Simulation summary

[r²SCAN+D4] Sb₅Te₄ (P3̄m1): incompressibility = 39 GPa
[Meep, on r²SCAN+rVV10] Li3Pb2Lu3Te8 (R-3m): wire-grid PER at 248 nm = 25.1 dB, wire grid polarizer transmission (248 nm) = 45 %
[r2SCAN] h-MgO (P63/mmc): ρ = 3.04 g/cm³, energy relative to competing phases = 62 meV atom⁻¹, cohesive energy Ec = 5.19 eV atom⁻¹ [expt.: MgO (Fm-3m): cohesive energy 1000 kJ/mol (enthalpy of atomization); MgO (periclase, Fm-3m): density 3.58 g/cm³ (298 K)]
[r²SCAN+rVV10] BeMgSe₂ (I4̄2d): ρ = 3.76 g/cm³, energy relative to competing phases = 53 meV atom⁻¹, cohesive energy Ec = 3.93 eV atom⁻¹
[r2SCAN] Ge₂NiO₃₆Sr₁₈Ti₆ (Fmmm): clamped-ion dielectric permittivity ε(∞) = 4.69, minimum optical phonon frequency at q = 0 = 58 cm^-1, highest zone-centre phonon wavenumber with the longitudinal-optical (LO) correction = 826 cm^-1, Δn(0) = 3.47, lowest polar transverse optical phonon frequency ωTO = 108 cm^-1
[r2SCAN] K3CuSn4 (Pmmn), (110) surface: surface energy σ = 0.2 J/m^2
[r²SCAN+rVV10] Ca₃PbS₄ (I4/mmm): ρ = 3.97 g/cm³, energy relative to competing phases = 17 meV atom⁻¹, cohesive energy Ec = 4.77 eV atom⁻¹
[r²SCAN+U] O₆UW (P2₁): ρ = 6.79 g/cm³, energy relative to competing phases = 28 meV atom⁻¹
[HSE06] Mo₃NaSe₅Tc₃Te₃ (R3): calculated direct gap Eg^dir = 1.46 eV
[r²SCAN+U] Ba₄Cu₂O₉Sc₂ (Fmmm): phonon mean free path at 50% cumulative lattice thermal conductivity at 300 K (BTE, r2SCAN+U) = 16.9 nm, relative weight of four-phonon processes in the scattering of heat-conducting phonons at 300 K (r2SCAN+U Boltzmann transport) = 9.2 %
[r2SCAN] Na3Li3As2 (Cmce), temperature: 300: c-axis κ_lat at 300 K from first-principles Boltzmann transport (r²SCAN) = 0.87 W m-1 K-1
[r2SCAN] delta′-NNb(101̄0) surface (P6₃/mmc): surface energy σ = 2.5 J/m^2